1. Ir7Sn (No. 225), +1.6% uniaxial strain parallel to [110]: PBEsol volume 14.8 Å³/atom
2. ordered Zr0.2Ti0.8Se2 (No. 164): r2SCAN+D3(BJ) volume 22.5 Å³/atom
3. BaNb3O8 (No. 12): r2SCAN volume 17.5 Å³/atom
4. Ta5Rh (No. 12): r2SCAN volume 17.3 Å³/atom